First-principles data

PBEsol on rescaled r2SCAN geometries predicts that a freestanding 3.21 nm (001) film of Al₃Ti in I4/mmm (D0₂₂ structure, 15 atomic layers, Al-terminated on both faces, 300 K, current along [110]) (remark: not checked against measurements) has a ballistic conductance per width of 15.4 G₀/nm, a ballistic conductance per cross-sectional area of 0.372 ×10¹⁵ S/m², a ratio to the bulk's ballistic conductance per area of 0.759 and a ratio to the bulk's conductivity (at the same constant relaxation time) of 0.593.
PBEsol on rescaled r2SCAN geometries predicts that a freestanding 0.71 nm (111) film of Ag in Fm3̄m (3 layers of atoms, upper face decorated with ordered oxygen adatoms (6.9 nm⁻²), J ∥ [12̄1], T = 300 K) (remark: not checked against measurements) has a ballistic conductance per width (Fermi level shifted by -0.2 eV) of 5.06 G₀/nm, a ballistic conductance per width (Fermi level shifted by -0.1 eV) of 5.48 G₀/nm, a ballistic conductance per width (Fermi level shifted by +0.1 eV) of 5.61 G₀/nm and a ballistic conductance per width (Fermi level shifted by +0.2 eV) of 5.74 G₀/nm.
DFT-r2SCAN predicts that a free-standing 4.88 nm thick (100) film of PtAl in P213 (40 atomic layers, both faces Al/Pt-terminated and cut 0.92 Å above the next Al/Pt layer, 300 K, current along the less conductive in-plane <100> axis) (remark: not checked against measurements) has a ballistic conductance per width (Fermi level shifted by -0.2 eV) of 19.2 G₀/nm, a ballistic conductance per width (Fermi level shifted by -0.1 eV) of 13.0 G₀/nm, a ballistic conductance per width (Fermi level shifted by +0.1 eV) of 9.72 G₀/nm and a ballistic conductance per width (Fermi level shifted by +0.2 eV) of 9.73 G₀/nm.
DFT-r2SCAN gives a freestanding 3.89 nm (010) film of HfSi₂ in Cmcm (atomic layers: 26, termination: Si on Hf (both faces), unrelaxed first interlayer spacing: 2.10 Å, temperature: 300 K, current direction: [001]) (remark: not checked against measurements) a ballistic conductance per width (Fermi level shifted by -0.2 eV) of 20.1 G₀/nm, a ballistic conductance per width (Fermi level shifted by -0.1 eV) of 19.4 G₀/nm, a ballistic conductance per width (Fermi level shifted by +0.1 eV) of 21.1 G₀/nm and a ballistic conductance per width (Fermi level shifted by +0.2 eV) of 23.2 G₀/nm.
r2SCAN on rescaled PBEsol geometries gives a freestanding 0.68 nm (111) film of Pt in Fm3̄m (3 layers of atoms, upper face decorated with ordered fluorine adatoms (7.5 nm⁻²), J ∥ [12̄1], T = 300 K) (remark: not checked against measurements) a ballistic conductance per width (Fermi level shifted by -0.2 eV) of 13.8 G₀/nm, a ballistic conductance per width (Fermi level shifted by -0.1 eV) of 14.7 G₀/nm, a ballistic conductance per width (Fermi level shifted by +0.1 eV) of 11.9 G₀/nm and a ballistic conductance per width (Fermi level shifted by +0.2 eV) of 10.7 G₀/nm.
DFT-r2SCAN gives a free-standing 0.42 nm thick (110) film of Al3Zr in I4/mmm (D023 structure, 3 atomic layers, both faces Al-terminated, 300 K, current along [1-1-1]) (remark: not checked against measurements; partly reconstructed from the ideal cut) a ballistic conductance per width (Fermi level shifted by -0.2 eV) of 2.45 G₀/nm, a ballistic conductance per width (Fermi level shifted by -0.1 eV) of 2.21 G₀/nm, a ballistic conductance per width (Fermi level shifted by +0.1 eV) of 1.67 G₀/nm and a ballistic conductance per width (Fermi level shifted by +0.2 eV) of 1.76 G₀/nm.
PBEsol + non-self-consistent spin-orbit coupling on rescaled r2SCAN geometries gives a freestanding 0.29 nm (110) film of Ta₂Si in I4/mcm (atomic layers: 3, termination: Ta on Si (both faces), unrelaxed first interlayer spacing: 0.75 Å, temperature: 300 K, current direction: [11̄1̄]) (remark: not checked against measurements; the relaxation wasn't fully converged; functionals differ widely on its moments) a ballistic conductance per width of 4.24 G₀/nm, a ballistic conductance per cross-sectional area of 1.13 ×10¹⁵ S/m², a ratio to the bulk's ballistic conductance per area of 3.84 and a ratio to the bulk's conductivity (at the same constant relaxation time) of 4.10.
DFT-r2SCAN predicts that a freestanding 0.75 nm (101) film of CuAl₂ in I4/mcm (atomic layers: 12, termination: Al on Cu (both surfaces), as-cut outer layer spacing: 0.34 Å, adsorbate: O (ordered, top surface), coverage: 4.3 atoms/nm², temperature: 300 K, current direction: [11̄1̄]) (remark: not checked against measurements) has a ballistic conductance per width (Fermi level shifted by -0.2 eV) of 5.23 G₀/nm, a ballistic conductance per width (Fermi level shifted by -0.1 eV) of 4.53 G₀/nm, a ballistic conductance per width (Fermi level shifted by +0.1 eV) of 4.61 G₀/nm and a ballistic conductance per width (Fermi level shifted by +0.2 eV) of 5.28 G₀/nm.
RPBE on rescaled PBEsol geometries predicts that a freestanding 0.79 nm (0001) film of Co in P6₃/mmc (4 layers of atoms, upper face decorated with ordered chlorine adatoms (9.6 nm⁻²), J ∥ [11̄00], T = 300 K) (remark: not checked against measurements; a lower magnetic state may have been missed; the adsorbed atoms are so close that they probably repel and overlap) has a ballistic conductance per width (Fermi level shifted by -0.2 eV) of 10.6 G₀/nm, a ballistic conductance per width (Fermi level shifted by -0.1 eV) of 10.2 G₀/nm, a ballistic conductance per width (Fermi level shifted by +0.1 eV) of 11.8 G₀/nm and a ballistic conductance per width (Fermi level shifted by +0.2 eV) of 12.7 G₀/nm.
PBEsol on rescaled r2SCAN geometries gives a freestanding 1.14 nm (110) film of Cu in Fm3̄m (9 layers of atoms, upper face decorated with ordered fluorine adatoms (5.5 nm⁻²), J ∥ [11̄0], T = 300 K) (remark: not checked against measurements) a ballistic conductance per width of 13.5 G₀/nm, a ballistic conductance per cross-sectional area of 0.919 ×10¹⁵ S/m², a ratio to the bulk's ballistic conductance per area of 0.777, a ratio to the bulk's conductivity (at the same constant relaxation time) of 0.596 and a ratio to the clean film's ballistic conductance (along the same crystal direction) of 0.778.
PBEsol + non-self-consistent spin-orbit coupling on rescaled r2SCAN geometries predicts that a free-standing 1.7 nm thick (100) film of AuAl2 in Fm-3m (11 atomic layers, both faces Al-terminated, 300 K, current along [011]) (remark: not checked against measurements) has a ballistic conductance per width of 13.7 G₀/nm, a ballistic conductance per cross-sectional area of 0.626 ×10¹⁵ S/m², a ratio to the bulk's ballistic conductance per area of 0.941 and a ratio to the bulk's conductivity (at the same constant relaxation time) of 0.684.
PBEsol on rescaled r2SCAN geometries predicts that a freestanding 1.17 nm (001) film of TaAs in I4₁md (asymmetric slab of 8 atomic layers, ordered N adlayer (8.4 atoms/nm²) on the Ta-terminated top surface, 300 K, transport along the higher-conductivity in-plane <100> direction) (remark: not checked against measurements) has a ballistic conductance per width (Fermi level shifted by -0.2 eV) of 7.04 G₀/nm, a ballistic conductance per width (Fermi level shifted by -0.1 eV) of 7.55 G₀/nm, a ballistic conductance per width (Fermi level shifted by +0.1 eV) of 4.11 G₀/nm and a ballistic conductance per width (Fermi level shifted by +0.2 eV) of 3.42 G₀/nm.
DFT-r2SCAN predicts that a freestanding 0.69 nm (100) film of NbAs in I4₁md (4 layers of atoms, upper face decorated with ordered chlorine adatoms (2.4 nm⁻²), J ∥ [001], T = 300 K) (remark: not checked against measurements; a slightly lower magnetic state may exist) has a ballistic conductance per width (Fermi level shifted by -0.2 eV) of 0.892 G₀/nm, a ballistic conductance per width (Fermi level shifted by -0.1 eV) of 1.41 G₀/nm, a ballistic conductance per width (Fermi level shifted by +0.1 eV) of 1.48 G₀/nm and a ballistic conductance per width (Fermi level shifted by +0.2 eV) of 1.41 G₀/nm.
PBEsol on rescaled r2SCAN geometries predicts that a free-standing 1.5 nm thick (100) film of Nb3Al in Pm-3n (11 atomic layers, both faces Al/Nb-terminated, 300 K, current along the less conductive in-plane <100> axis) (remark: not checked against measurements; functionals differ widely on its moments) has a ballistic conductance per width (Fermi level shifted by -0.2 eV) of 8.09 G₀/nm, a ballistic conductance per width (Fermi level shifted by -0.1 eV) of 7.65 G₀/nm, a ballistic conductance per width (Fermi level shifted by +0.1 eV) of 6.95 G₀/nm and a ballistic conductance per width (Fermi level shifted by +0.2 eV) of 7.13 G₀/nm.
DFT-r2SCAN gives a freestanding 3.08 nm (001) film of Pt₂Si in I4/mmm (21 atomic layers thick, Si-terminated top and bottom, current in the [110] direction at 300 K) (remark: not checked against measurements) a ballistic conductance per width (Fermi level shifted by -0.2 eV) of 16.4 G₀/nm, a ballistic conductance per width (Fermi level shifted by -0.1 eV) of 15.0 G₀/nm, a ballistic conductance per width (Fermi level shifted by +0.1 eV) of 14.9 G₀/nm and a ballistic conductance per width (Fermi level shifted by +0.2 eV) of 14.3 G₀/nm.
DFT-r2SCAN predicts that a freestanding 0.21 nm (011̄2) film of Pt₂Al₃ in P3̄m1 (3-layer slab at 300 K, current in the [011̄1̄] direction) (remark: not checked against measurements) has a ballistic conductance per width of 0.771 G₀/nm, a ballistic conductance per cross-sectional area of 0.283 ×10¹⁵ S/m², a ratio to the bulk's ballistic conductance per area of 0.642 and a ratio to the bulk's conductivity (at the same constant relaxation time) of 0.331.